First-principles data

At the HSE06@PBE level, natrite (disodium carbonate) (under uniaxial strain of +3% in the [001] direction, other dimensions fixed) shows a computed smallest direct gap of 5.790 eV. According to HSE06, trigonal CdMgSSe (P3m1, #156) has a computed smallest direct gap of 2.172 eV. According to PBE, MgHg3Se4 (Pm) (on the lattice of MgHg3S4) has a computed smallest direct gap of 0.213 eV. At the r2SCANh level, trigonal GaBN₂ (P3m1, #156) shows a computed smallest direct gap of 4.586 eV. At the RPBE level, tetragonal lanthanum aluminium oxide (I4/mcm, #140) (uniaxially strained by +1% along [001]) shows a computed smallest direct gap of 3.664 eV. Experimentally, unstrained LaAlO3 (perovskite, R-3c) has a band gap of 5.6 eV. At the HSE06@PBE level, monoclinic W₄STe₇ (Cm, #8) shows a computed smallest direct gap of 1.181 eV. At the PBE level, orthorhombic ScGaO₃ (scandium gallium oxide) (Pnma, #62) shows a computed smallest direct gap of 4.027 eV. According to PBE0@PBE, PbSi5N8 (Pm) has a computed smallest direct gap of 3.650 eV. According to PBEsol, orthorhombic Pb₂LaTaO₆ (lead lanthanum tantalum oxide) (Pmm2, #25) has a computed smallest direct gap of 1.998 eV. At the PBE0@PBE level, tetragonal HgTeWO₆ (P4̄2₁m, #113) shows a computed smallest direct gap of 4.817 eV. At the LDA level, NaTlO (P63mc) shows a computed smallest direct gap of 1.496 eV. According to mBJ, orthorhombic GaAl₂B₂As₅ (Imm2, #44) (uniaxially strained by -2% along [100]) has a computed smallest direct gap of 1.002 eV. At the r2SCAN+rVV10 level, CaZnO2 (P-4m2) shows a computed smallest direct gap of 2.400 eV. According to PBEsol, GeSi2O6 (C2) (+2.4% biaxial strain in the (001) plane) has a computed smallest direct gap of 4.605 eV. According to r2SCAN0, trigonal MgAl₂SiO₆ (P3̄m1, #164) ((0001)-plane biaxial strain: -1.5%) has a computed smallest direct gap of 4.856 eV. According to HSE06, monoclinic ScInAlN₃ (scandium indium aluminum nitride) (Cm, #8) has a computed smallest direct gap of 2.993 eV.